Computed values

NdPd6Au5 [Immm] by DFT (r2SCAN) -> density 14.29 g/cm³, energy above competing phases 15 meV/atom, states at Fermi level 0.24 per eV per atom
ErRu2IrB2 [#65] by DFT (r2SCAN) -> density 12.42 g/cm³, energy above competing phases 9 meV/atom, states at Fermi level 0.51 per eV per atom
ordered HgGe0.5Si0.5As2 [#82], (116)-oriented surface by DFT-PBEsol -> surface energy 0.53 J/m2
wurtzite-stannite Cu2MgSiSe4 by r2SCAN, an upper bound -> depth of the polar well 226.3 meV per atom
K2MnCr2S6 [C2/m], (001) surface by DFT (r2SCAN) (remark: may be polar) -> surface energy 0.96 J/m2
DyTiSbO6 [#33] by DFT (r2SCAN) -> shear modulus 101 GPa, Young's modulus 258 GPa
La5Ge5Si2 [#63] by DFT (r2SCAN) -> energy of formation -0.82 eV/atom
Cr2F5 [#15], temperature: 300, mass of: F, mass: 1.0 by Boltzmann equation in r2SCAN, with F's mass set to 1 -> mean width of the phonons, as a share of their frequency, at 300 K by the Boltzmann equation in r2SCAN, with one element's mass changed 2.35 %, share of the lattice thermal conductivity that is tunnelling between modes at 300 K by the Boltzmann equation in r2SCAN, with one element's mass changed 2.08 %, share of the heat-carrying phonons' scattering that is by four-phonon collisions at 300 K by the Boltzmann equation in r2SCAN, with one element's mass changed 17.9 %, free path beyond which half of the heat is carried at 300 K by the Boltzmann equation in r2SCAN, with one element's mass changed 36.0 nm
Mg2GeO4 [C2/m] by DFT (r2SCAN) -> bulk modulus 151 GPa; vs experiment: Mg2GeO4 (phase not stated): bulk modulus = 179 GPa
RbCO [#139] by DFT (r2SCAN) (remark: without LO-TO splitting) -> top optical phonon 2270 cm-1
Y3SiS2 [Immm] by G₀W₀@r2SCAN -> lifetime of electrons at 2 eV by G0W0 6.7 fs, inelastic mean free path of electrons at 2 eV by G0W0 4.1 nm, inelastic mean free path of electrons at 5 eV by G0W0 0.9 nm, lifetime of holes at 2 eV by G0W0 6.8 fs, inelastic mean free path of holes at 2 eV by G0W0 1.81 nm
TiW4 [C2/m], (20-1) surface by DFT (r2SCAN) -> work function 4.32 eV
SrNi3S3 [P63/m] by r2SCAN+rVV10 -> spin polarisation of the current, negative for the minority spin 0.00 %, root-mean-square Fermi velocity 3.70 10⁵ m/s, lowest plasma frequency of any direction 0.66 eV, resistivity times mean free path 26.7 10⁻¹⁶ Ω m², resistivity times mean free path, along the best axis 9.3 10⁻¹⁶ Ω m², resistivity times mean free path, along the worst axis 413.1 10⁻¹⁶ Ω m²
Li3NbO4 [#217] by DD-r2SCANH with spin-orbit coupling -> computed band gap 6.78 eV
Co24Pt5 [#217] by DFT (r2SCAN) -> largest atomic moment 2.02 μB, magnetisation 1.61 T, size of the spin polarisation at Fermi level 71 %, lead of parallel spins over the best other order 191 meV per magnetic atom
Sc2OsZn [#225] by DFT (r2SCAN) -> volume 17.2 Å³/atom
Cs3IO5 [#63] by r2SCANh -> energy of formation -1.22 eV/atom
Ti4CN [P21/c] by r2SCAN+rVV10, for the best-conducting or the mean polarisation (remark: above a zero of ε1 at 1.58 eV that is too damped to count) -> energy of the lowest plasmon for the best-conducting or the mean polarisation 15.14 eV
chalcopyrite BeSnAs2 by r2SCAN's bands fitted to HSE06's (with spin-orbit coupling) -> band gap of the bands used, in HSE06 with spin-orbit coupling 1.20 eV
CuSbTe [#31] by DFT (r2SCAN) -> energy of formation 0.01 eV/atom
Bi2CuFeO6 [#146] by r2SCAN+U (remark: without LO-TO splitting) -> top optical phonon 598 cm-1
KNbSe2 [P63/mmc] by r2SCAN+rVV10 -> shear modulus 43 GPa, Young's modulus 106 GPa
ZnInAsTe [#160] by Boltzmann equation in r2SCAN+rVV10 -> share of the lattice thermal conductivity that is tunnelling between modes at 300 K by the Boltzmann equation in r2SCAN 1.00 %, ratio of the best direction's lattice thermal conductivity to the worst's at 300 K by the Boltzmann equation in r2SCAN 1.24, lattice thermal conductivity in its worst direction at 300 K by the Boltzmann equation in r2SCAN 10.56 W/(m K), mean width of the phonons, as a share of their frequency, at 300 K by the Boltzmann equation in r2SCAN 1.60 %, mean lattice thermal conductivity in r2SCAN with dispersion forces at 300 K 12.3 W/(m K)
Y2Ni [#12] by DFT (r2SCAN) -> density 5.33 g/cm³, energy above competing phases 5 meV/atom, cohesive energy 4.55 eV/atom, states at Fermi level 0.86 per eV per atom
Bi2(SeO3)2(SeO4) [#15] by r2SCAN+rVV10, harmonic -> lowest phonon among the waves that double the cell (negative if imaginary) by r2SCAN 22 cm⁻¹, highest phonon at Γ without the LO shift by r2SCAN 887 cm⁻¹, lowest optical phonon at Γ (negative if imaginary) by r2SCAN 44 cm⁻¹, mean phonon frequency by r2SCAN 346 cm⁻¹, zero-point energy by r2SCAN 64.3 meV per atom, ratio of the lowest phonon gap's upper edge to its lower (1 if there is no gap) by r2SCAN 1.06
ScAsO3 [R3m], (10-11) surface by DFT (r2SCAN) -> surface energy 0.74 J/m2
Al10Si2O19 [#6] by DFT (r2SCAN) -> net moment 0.00 μB/atom
Zr3BN [#63] by anisotropic Eliashberg theory in r2SCAN -> superconducting temperature by anisotropic Eliashberg theory in r2SCAN, with any correction for spin-orbit coupling 2.0 K
B4 MgSe, (11-20)-oriented surface by r2SCAN+rVV10 -> surface energy 0.60 J/m2
Hg2ZnTe3 [#9] by DFT (r2SCAN) -> volume 32.9 Å³/atom
Sc4PSe3 [#65] by DFT (r2SCAN) -> energy of formation -1.85 eV/atom
NaAl5Ti2O12 [#55] by DFT (r2SCAN) -> density 3.64 g/cm³, energy above competing phases -6 meV/atom, cohesive energy 6.36 eV/atom; vs experiment: density = 3.6 g/cm³ (single crystal, X-ray density, Weissenberg X-ray diffraction)